First-principles data

compound & symmetry & method & result \\
\hline
intermetallic Y$_{2}$PdPt & Pmc2$_{1}$ & r²SCAN & R at λ = 450 nm 48 %; R at λ = 550 nm 44 %; R at λ = 633 nm 49 %; R at λ = 650 nm 50 % \\
Mg$_{2}$RhO$_{2}$(BO$_{3}$) & Pbam & r²SCAN & bulk modulus 176 GPa \\
cesium vanadium molybdenum fluoride CsVMoF$_{6}$ & Imma & r2SCAN+U shifted to the HSE06 gap & static refractive index n(0) 1.55; optical permittivity ε$_{opt}$ 2.40; real refractive index (589 nm) 1.57; birefringence Δn at long wavelengths 0.021; birefringence Δn at 589 nm 0.030; photon energy hν at the 1 per micron onset of direct absorption 2.82 eV \\
bismuth tantalum selenide Bi$_{2}$Ta$_{3}$Se$_{6}$ & P6$_{3}$/mcm & r2SCAN+rVV10 & occupation n_6s per Bi atom 1.9; DOS-weighted average of E − E$_{F}$ over occupied Bi 6s states -11.01 eV; occupation n_6p per Bi atom 2.8; DOS-weighted average of E − E$_{F}$ over occupied Bi 6p states -2.74 eV; occupation n_5d per Ta atom 4.0; DOS-weighted average of E − E$_{F}$ over occupied Ta 5d states -2.84 eV \\